Computed values

With r²SCAN, we obtain for tetragonal Ti$_4$CrBeTe$_2$ in I4/mcm a largest atomic moment of 2.93 μB, a magnetisation of 0.00 T, a size of the spin polarisation at Fermi level of 0.0 % and a lead of parallel spins over the best other order of -192 meV per magnetic atom. With DD-r2SCANH, we obtain for rhombohedral KCaCl$_3$ in R3c a calculated band gap of 8.9 eV. With r²SCAN, we obtain for rhombohedral LiAl(CO$_3$)$_2$ in R$\bar{3}$ a magnetic moment of 0.0 μB per atom. Calculations on tetragonal W$_2$ReB$_2$ in P4/mbm (NM calculation) with r²SCAN yield a calculated band gap of 0.0 eV. With r2SCAN+rVV10, we obtain for InAlS3 in R3m a formation energy of -1.0 eV per atom. With r²SCAN, we obtain for tetragonal ScCo$_4$Si$_2$ in P4$_2$/mnm a formation energy of -0.5 eV per atom. With HSE06, we obtain for orthorhombic BeHfO$_3$ in Pnma a calculated band gap of 6.1 eV. Calculations on tetragonal Ti$_2$MnFeCo$_4$ in P4/mmm with r²SCAN yield a magnetic moment of 1.3 μB per atom. With r2SCAN+rVV10, we obtain for monoclinic Pb$_2$GaNbO$_6$ in Cm a formation energy of -2.1 eV per atom. Calculations on Fe3Co4Si in Im-3m (double counting: fixed, kelvin: 1200) with PBEsol+DMFT at 1200 K with a fixed double counting, paramagnetic yield a paramagnet's gap by DMFT of 0.0 eV, a paramagnet's largest lasting local moment along one axis by DMFT of 2.3 μB and a largest instantaneous local moment along one axis by DMFT of 2.60 μB. With r²SCAN, we obtain for RuRh4Ga5 in C2/m a volume of 13 Å³ per atom. With PBE, we obtain for orthorhombic TlAg$_3$Te$_2$ in Pmn2$_1$ a calculated band gap of 0.6 eV. With r2SCANh, we obtain for trigonal Ca$_6$N$_3$IF$_2$ in P$\bar{3}$m1 a magnetic moment of 0.0 μB per atom. Calculations on monoclinic La$_2$SeI$_4$ in C2/m with HSE06 yield a calculated band gap of 1.9 eV. Calculations on CaUF6 in Pmma with r²SCAN yield a formation energy of -4.1 eV per atom. Calculations on orthorhombic VN$_2$Cl$_2$ in Immm with r2SCAN+rVV10 yield a formation energy of -1.1 eV per atom.